Calculated properties

BaLa2In2Se7 in Pbam | r²SCAN+rVV10 | dE_g/dP -24.7 meV/GPa | calculated band gap volume deformation potential 1.29 eV | calculated rate of change of the minimum vertical gap with the natural logarithm of volume 1.29 eV | K 52.1 GPa
monoclinic Na2CaPaS4 in P2/m | HSE06 hybrid DFT | calculated band-gap energy 2.06 eV
monoclinic Sr2RhAu in P21/m | r2SCAN meta-GGA | unscreened intraband plasma energy 1.92 eV | minimum Drude plasma frequency over polarization directions 1.47 eV | lowest plasmon energy ħω_pl 5.79 eV | absorptance averaged over the solar spectrum in the opaque limit 49 % | visible light transmission (VLT) through a 10 nm film 31 % | width of the hyperbolic region 0.00 eV
monoclinic Sr3YCo2O8 in Pm | HSE06 hybrid DFT | calculated band-gap energy 0.00 eV
hexagonal TaRhZn in P63/mmc | r2SCAN meta-GGA | unscreened intraband plasma energy 5.82 eV | minimum Drude plasma frequency over polarization directions 5.09 eV | lowest plasmon energy ħω_pl 17.63 eV | Q_LSP (−ε′/ε″) at 633 nm 0.03 | absorptance averaged over the solar spectrum in the opaque limit 38 % | visible light transmission (VLT) through a 10 nm film 18 %
hexagonal WRuB4 in P-6m2 | r2SCAN meta-GGA | g(E_F) 0.33 per eV per atom
cubic CeCu6O8I in Fm-3m | HSE06 hybrid DFT | max abs(m) in Cu atomic spheres 0.71 Bohr magnetons
Mg2V2O7 in C2/m | r2SCAN meta-GGA | valence-band separation E_v1 − E_v2 0.11 eV
monoclinic NbAuGa in P21/m | r2SCAN meta-GGA | g(E_F) 0.35 per eV per atom
orthorhombic YAgGa in Imm2 | r2SCAN meta-GGA | Im ε_inter at ħω = 0.5 eV 32 | Im ε_inter at ħω = 0.75 eV 20 | Im ε_inter at ħω = 1 eV 31 | Im ε_inter at ħω = 1.25 eV 44 | Im ε_inter at ħω = 1.5 eV 26 | Im ε_inter at ħω = 2 eV 16
NiMn2I6 in C2/m | r²SCAN+U+rVV10 | enthalpy of formation -0.65 eV/atom
Na4NdPu3S8 in R-3m | r2SCAN meta-GGA | volume per atom 24.0 Å³ per atom